Computed values

crystal & space group & case & method & longest Re–X distance (X = first-shell neighbor) [Å] & lattice strain Δd/d0 of the (100) planes [%] \\
\hline
GaRe₅ & Cmmm & (100) in-plane biaxial strain of +3% & r2SCAN & 2.863 & -3.399 \\